| Formula | Space group | measured | Functional | Result |
|---|---|---|---|---|
| BaPa2Se5 | I4/mcm | - | r2SCAN+rVV10 | electronic density of states N(E$_F$) with SO coupling 0.73 per eV per atom |
| tetragonal ScNi$_2$Au | P4/mmm | - | DFT (r2SCAN) | maximum ρλ over the transport axes 58.6 ×10⁻¹⁶ Ω m² |
| tetragonal Mn$_2$Co$_2$Ir$_2$GaAl | P-4m2 | - | DFT (r2SCAN) | electronic density of states N(E$_F$) with SO coupling 0.31 per eV per atom |
| tetragonal Sc$_6$FeCo | I4/mmm | - | DFT (r2SCAN) | mean imaginary part of the interband dielectric function from 800 to 2500 nm 31 |
| D011 nickel trialuminide | - | Young's modulus = 143 GPa, density = 3.957 g/cm³ (X-ray) | DFT (r2SCAN) | shear elastic modulus 73.6 GPa; tensile modulus 185 GPa; Poisson ratio (ν) 0.26; ρ 4.05 g/cm3; bulk modulus 126 GPa; universal anisotropy 0.08 |
| orthorhombic MnPaSe$_3$ | Cmcm | - | DFT (r2SCAN) | net magnetic moment μ 0.00 μB per atom |
| orthorhombic MnFe$_5$Pt$_6$ | Cmmm | - | DFT (r2SCAN) | avg. Bader vol. (Mn) 9.9 Å³; avg. Bader vol. (Fe) 10.0 Å³; avg. Bader vol. (Pt) 18.1 Å³ |
| Ba3SrSi8O8N8 | P1 | - | DFT (r2SCAN) | avg. Bader vol. (Ba) 24.2 Å³; avg. Bader vol. (Sr) 18.2 Å³; avg. Bader vol. (Si) 3.1 Å³; avg. Bader vol. (O) 16.5 Å³; avg. Bader vol. (N) 16.4 Å³ |
| CsTl2TiBr6 | C2/m | - | hybrid DFT (HSE06) | calculated minimum direct band gap 2.72 eV; calculated E$_g$ (with SOC) 2.63 eV |
| SmBS3 | Pna21 | - | DFT (r2SCAN) | electron m* (∥ a) 2.1 m_0; electron mass parallel to the b-axis 2.4 m_0; electron mass parallel to the c-axis 3.2 m_0 |
| tetragonal Ni$_5$CuSb$_2$ | I4/mmm | - | DFT (r2SCAN) | Drude plasma energy ħΩ_p 4.53 eV; square root of the mean-square Fermi velocity 3.63 ×10⁵ m/s; ρ·λ 10.2 ×10⁻¹⁶ Ω m²; minimum unscreened plasma frequency 4.44 eV; largest intraband plasma frequency 4.69 eV; resistivity × MFP along the best axis 9.74 ×10⁻¹⁶ Ω m² |
| orthorhombic TiBiSb | Ima2 | - | DFT (r2SCAN) | first-neighbor distance r(Ti–Ti) 2.93 Å; closest Ti–Sb contact distance 2.96 Å; closest Ti–Bi contact distance 2.99 Å |